First-principles data

CdCl2-type NiI2 (T/K = 600) was studied in r2SCAN+U+rVV10, where its a-axis lattice thermal conductivity equals 2.9 W/m-K, its lattice thermal conductivity along [010] equals 2.9 W/m-K and its lattice thermal conductivity along [001] equals 0.38 W/m-K. Electrons in Ag2Zn2TeO6 [C2/m] was studied in r2SCAN + SOC, where its thermopower S with 1e+18 carriers/cm³ at 900 K equals -528 μV/K, its thermopower S with 1e+19 carriers/cm³ at 900 K equals -340 μV/K and its thermopower S with 1e+20 carriers/cm³ at 900 K equals -157 μV/K. Within r2SCAN, SiN2 [Pa-3] is found to have a cell volume per atom of 7 A^3/atom. Within r2SCAN, Ag2BeGeO4 [I-4] is found to have a powder SHG coefficient of 11.7 pm/V, a largest nonlinear optical coefficient d with fundamental and second harmonic polarised in the same direction of 16.0 pm/V and a Miller coefficient of 0.316 pm/V. Li7VN4 [P42/nmc] was studied in r2SCAN, where its average Li vibrational frequency ω_av equals 438 cm⁻¹, its average V vibrational frequency ω_av equals 399 cm⁻¹ and its average N vibrational frequency ω_av equals 490 cm⁻¹. Within r2SCAN+rVV10, AcBr3 [P63/m] (at 300 K) is found to have an upper cut-off frequency enclosing 50% of the integrated spectral thermal conductivity κ(ω) for 100 nm grains of 40 cm⁻¹ and an upper cut-off frequency enclosing 90% of the integrated spectral thermal conductivity κ(ω) for 100 nm grains of 109 cm⁻¹. Within r2SCAN + SOC, holes in IrGeP [Pmn21] (remark: The undoped crystal's own electrons and holes change the coefficient by 10 μV/K or more up to 10¹⁸ per cm³ at 300 K, up to 10¹⁹ at 600 K and up to 10²⁰ at 900 K, and the second set's often at heavier doping and lower temperature too. Those values hang on the gap, and on giving electrons and holes the same relaxation time. r2SCAN usually makes a gap too narrow. HSE06 gives these bands a gap of 0.45 eV) is found to have a thermopower S with 1e+18 carriers/cm³ at room temperature of 256 μV/K, a thermopower S with 1e+19 carriers/cm³ at room temperature of 177 μV/K, a thermopower S with 1e+20 carriers/cm³ at room temperature of 116 μV/K and a thermopower S with 1e+21 carriers/cm³ at room temperature of 71 μV/K. BaAgScTe3 [P21/m] was studied in r2SCAN+rVV10 and r2SCAN, where its electron Fröhlich coupling constant equals 1.07, its conduction-band polaron binding energy equals 23 meV, its electron polaron effective mass equals 0.62 m₀, its hole Fröhlich parameter α_h equals 0.951, its hole polaron binding energy equals 20 meV and its m_pol (holes) equals 0.44 m₀. Pb2O3 [P21/c] (at 300 K) was studied in r2SCAN, where its a-axis lattice thermal conductivity equals 1.8 W/m-K, its lattice thermal conductivity along [010] equals 2.2 W/m-K and its lattice thermal conductivity along [001] equals 2.1 W/m-K. Within r2SCAN, Sr3Ga3SbSi2O14 [P321] (at 600 K) is found to have a median mean free path of heat-carrying phonons of 3.2 nm, a κ-weighted median phonon speed of 2.5 km/s and a median lifetime of heat-carrying phonons of 1.2 ps. Within r2SCAN, Ba3Ca2Ge2N6 [C2/c] (remark: without LO-TO splitting) is found to have an ω_max(Γ) of 721 cm⁻¹. ordered BaTe0.25S0.75 [Cmmm] was studied in r2SCAN and r2SCAN+rVV10, where its highest polar LO phonon frequency equals 238 cm⁻¹.